{"compound": "fluorinated rutile GeO2(110), with 5.6 terminal F and 5.6 bridging F per nm²", "system": "etch step *GeF2 + HF(g) → *GeF2-F + H (on 1 O) (HF splitting its H-F bond), at a site with one Ge that starts bonded to O at 1.84, O at 1.84, O at 1.86, O at 1.86, F at 1.92 and F at 1.92 Å, 1.07 nm² cell", "method": "r2SCAN+rVV10", "remark": "not checked against measurements; other bonds change too; sensitive to the slab's thickness; the product isn't quite the equation's", "reverse barrier [eV]": 0.37}
{"compound": "O-vacancy defect near the interface of an amorphous Al2O3 film on amorphous InGaZn4O7", "system": "0.2 Å into the amorphous InGaZn4O7 from interface 2, total charge 0, reaction: the O vacancy + H2 → 2 H on its cations", "method": "HSE", "remark": "one path at one site in one model; an end point may not be fully relaxed; the path dips below its end; not checked against measurements", "reverse barrier [eV]": 0.71, "reaction energy (final less initial state) [eV]": 0.04}
{"compound": "Si(111), with one Cl on each top Si atom", "system": "etch step (*Si)2SiCl2 + F2(g) → (*Si)SiCl2F + *SiF (F2 breaking the Si-Si back bond; once the site has reacted with 1 Cl2), 1.15 nm² cell", "method": "r2SCAN+rVV10", "remark": "this method missed its lab check on barriers; a lower path may exist; a structure isn't fully relaxed; an adsorbed atom starts beneath the surface; includes the strain of a crowded layer; other bonds change too", "reverse barrier [eV]": 8.03}
{"compound": "amorphous Si3N4 with 4.3 NH2 and 4.3 NH per nm²", "system": "etch step (*N)2SiF2 + H2O(g) → (*N)SiF2(OH) + *NH (H2O breaking the Si-N back bond; once the site has reacted with 1 HF; the site also has a dative bond to *NH), at the Si that starts bonded to F at 1.64, F at 1.68, N at 1.86, N at 1.96 and N at 1.97 Å, whose 1.96 Å bond breaks, 1.16 nm² cell", "method": "r2SCAN+rVV10", "remark": "this method missed its lab check on barriers; a barrierless path may exist; a higher saddle may lie on the way; its edge-sharing tetrahedra may be unusually reactive; one patch of a glass that a learned potential made; one site of one small amorphous model; other bonds change too; the saddle covers only a later part of the step; the saddle covers only part of the step; the surface is metastable, as it has a lower form", "reverse barrier [eV]": 1.87}
{"compound": "LaF3 (0001)", "system": "ligand transfer F* + Si(CH3)4 → CH3* + SiF(CH3)3, which hands CH3 to a top La atom (originally bonded to 9 F), A = 1.33 nm² per surface cell", "method": "rev-vdW-DF2//r2SCAN+rVV10", "remark": "r2SCAN+rVV10 missed its lab check on barriers; other bonds change too", "reverse barrier (from the adsorbed products) [eV]": 0.33}
{"compound": "otherwise H-covered 4H-SiC(0001) with bilayer steps", "system": "reaction CH3* + H* → CH4(g) (recombinative desorption) at two neighbouring atoms of a step's edge (C-CH3 and C-H), 2.62 nm² cell", "method": "r2SCAN+rVV10", "remark": "this method missed its lab check on barriers; a higher saddle may lie on the way; a spin crossing wasn't calculated; its electronic state is in doubt; the saddle covers only part of the step", "reverse barrier (from the adsorbed products) [eV]": 0.68}
{"compound": "H-covered Si(001)-2×1", "system": "reaction SiH3CH3(g) + H* → SiH2CH3* + H2(g) (exchange with a surface group; the two bonds swap partners) at a surface Ge atom next to Si, 2.36 nm² cell", "method": "r2SCAN+rVV10", "remark": "not checked against measurements; a state may be no true minimum", "reverse barrier (from the adsorbed products) [eV]": 2.17}
{"compound": "adsorbate-free monoclinic HfO2(-111)", "system": "reaction MoF6 → MoF5* + F* (dissociative adsorption), lateral cell area of 1.31 nm²", "method": "ωB97M-V//r2SCAN+rVV10", "remark": "r2SCAN+rVV10 missed its lab check on barriers; a further reaction gives a lower product; a higher saddle may lie on the way; a lower path may exist; the saddle covers only a later part of the step", "reverse barrier [eV]": 0.05}
{"compound": "regular gallium-oxygen bond near the interface of amorphous HfO2 on amorphous InGa3Zn2O8", "system": "2.2 Å into the amorphous InGa3Zn2O8 from interface 1, total charge 0, reaction: Ga-O + HF → Ga-F + H-O", "method": "r²SCAN", "remark": "one path at one site in one model; the bonds that change differ from those named; an end point may not be fully relaxed; more than one step, with one saddle converged; the path dips below its end; the products have a lower arrangement; not checked against measurements", "reverse barrier [eV]": 0.60}
{"compound": "Si(110)/SiO2 interface", "system": "Si dangling bond (backed by three Si, a centre of the Pb family) near the interface, 0.9 Å into the Si from interface 1, total charge 0, reaction: Si• + H2O → Si-OH + H", "method": "r2SCAN+rVV10", "remark": "one path at one site in one model; the bonds that change differ from those named; the released atom ends up bonded, not free; not checked against measurements", "reverse barrier [eV]": 0.96}
{"compound": "regular Hf-O bond near the interface of HfO2/nitrided SiO2 on Si(001)", "system": "1.1 Å into the amorphous SiO2 from interface 2, the first interface of SiO2 with HfO2, total charge 0, reaction: Hf-O + H2O → Hf-OH + H-O", "method": "r2SCAN+rVV10", "remark": "one path at one site in one model; the end is hardly a minimum; not checked against measurements", "reverse barrier [eV]": 0.00, "reaction energy (final less initial state) [eV]": 2.08}
{"compound": "(101) surface of α-cristobalite SiO2 with 4.9 fluorine atoms per square nanometer", "system": "etch step (*O)3SiF + ClF3(g) → (*O)2SiF2 + *OClF2 (ClF3 breaking the Si-O back bond), 1.63 nm² slab model", "method": "rev-vdW-DF2//r2SCAN+rVV10", "remark": "r2SCAN+rVV10 missed its lab check on barriers; a lower path may exist; other bonds change too", "reverse barrier [eV]": -0.01}
{"compound": "Si DB (back bonds: 2 Ge, 1 O) near the HfO2/SiO2/Si0.75Ge0.25(001) interface (Si0.75Ge0.25 pseudomorphic to Si)", "system": "0.4 Å into the Si0.75Ge0.25 from interface 4, the lower (001) face of Si0.75Ge0.25 against SiO2, total charge 0, reaction: among the atoms of Si-H + HCl, a step that breaks Si-H, O-H and Hf-Cl and forms Si-Cl and H-H", "method": "HISS", "remark": "one path at one site in one model; a more direct path may be much lower; the products have a lower arrangement; not checked against measurements", "reverse barrier [eV]": 1.21}
{"compound": "•C≡Si_3 centre near the polar-face 4H-SiC/SiO2 interface", "system": "0.8 Å into the 4H-SiC from interface 2, the C face, (000-1), of 4H-SiC against SiO2, total charge 0, reaction: C• + H2 → C-H + H", "method": "HSE", "remark": "one path at one site in one model; the products have a lower arrangement; this method missed its lab check", "reverse barrier [eV]": 0.15, "reaction energy (final less initial state) [eV]": 0.00}
{"compound": "SiO2 on Si0.75Ge0.25(001) strained to Si", "system": "Si dangling bond (backed by two Si and one Ge, a centre of the Pb family) near the interface, 0.9 Å into the Si0.75Ge0.25 from interface 1, total charge +1, reaction: Si-H + H on an anion → bare Si + H2", "method": "HISS", "remark": "one path at one site in one model; an end point may not be fully relaxed; the same calculation in HSE06 missed its lab check", "reverse barrier [eV]": 0.12}
{"compound": "adsorbate-free anatase TiO2(101)", "system": "etch step COF2(g) → COF (on 1 O and 1 Ti) + F (on 1 Ti) (COF2 breaking its C-F bond), 1.16 nm² slab model", "method": "rev-vdW-DF2//r2SCAN+rVV10", "remark": "not checked against measurements; the path starts from an adduct; the saddle covers only a later part of the step; the saddle covers only part of the step", "reverse barrier [eV]": 1.30}